Calculated properties

With DFT (r2SCAN), we obtain for RhNiP (space group #129) a bulk modulus of 238 GPa.
With PET-MAD-S 1.6 (machine-learned potential), we obtain for Ba2SrAg3In9 (space group #42) a bulk modulus of 46 GPa.
Calculations on BaLa2SnO6 (space group #148) with MACE-MPA-0 (machine-learned potential) yield a bulk modulus of 92 GPa.
Calculations on Ni2CuIn (space group #59) with PET-OMat-S (machine-learned potential) yield a bulk modulus of 139 GPa.
With DFT (r2SCAN), we obtain for Ni6CuAgAl4 (space group I4/mmm) a bulk modulus of 171 GPa.
With DFT (PBEsol), we obtain for LaB6 (space group #221) a bulk modulus of 180 GPa. Experimentally, it has a bulk modulus of 173 GPa (CaB6 type).
Calculations on WMo2Ge2Si4 (space group C2/m) with PET-MAD-S 1.6 (machine-learned potential) yield a bulk modulus of 186 GPa.
With DFT (PBEsol), we obtain for VPtGe (space group #11) a bulk modulus of 206 GPa.